Calculated properties

We ran DFT-r2SCAN on perovskite-type YRh$_{3}$B (space group Pm$\bar{3}$m) (+1.5% biaxial strain in the (110) plane) and found that its electronic DOS in a window of about ±0.2 eV centered on the Fermi energy is 0.689 states/eV per atom, its E$_{strained}$ − E$_{unstrained}$ is 6.575 meV per atom and its mean biaxial stress (tension positive) is 4.741 GPa.
When calcite-type VBO3 (space group R-3c) (spins ferromagnetic) is calculated with DFT-PBE, the electronic DOS in a window of about ±0.2 eV centered on the Fermi energy is 0.430 states/eV per atom, the spin polarization near the Fermi level is 100 % and the max. atomic spin moment m$_{s}$ is 1.866 Bohr magnetons.
When Mo$_{2}$RhPtAl$_{4}$ (space group R$\bar{3}$m) (at 12 GPa) is calculated with DFT-PBEsol, the electronic DOS in a window of about ±0.2 eV centered on the Fermi energy is 1.199 states/eV per atom and the max. atomic spin moment m$_{s}$ is 0.015 Bohr magnetons.
When hexagonal iron(II) telluride (+1% uniaxial strain along [0001], other dimensions held) is calculated with DFT-PBEsol, the electronic DOS in a window of about ±0.2 eV centered on the Fermi energy is 0.864 states/eV per atom, the mean Fermi speed is 3.342 10⁵ m/s, the spin polarization near the Fermi level is -12.84 %, the max. atomic spin moment m$_{s}$ is 1.542 Bohr magnetons, the E$_{strained}$ − E$_{unstrained}$ is 1.057 meV per atom and the uniaxial stress (tension positive) is 2.050 GPa. In experiments on unstrained FeTe (P4/nmm), the ordered moment is 2 μB (for Fe, approximate value, slight excess Fe, neutron diffraction).